First-principles data

Co2Pb3 (P-4c2) by SevenNet-0 (machine-learned potential) => formation energy from the elements 0.41 eV/atom
stannite Cu2HgSiTe4 (No. 121), at 3 GPa by evGW@r²SCAN => computed VBM–CBM gap 0.65 eV
As2 Ru2 Se1 Te1 (No. 2), at 6 GPa by r²SCAN0 => computed VBM–CBM gap 2.54 eV
Bi2 P1 S2 (No. 12) by HSE06 => computed VBM–CBM gap 0.64 eV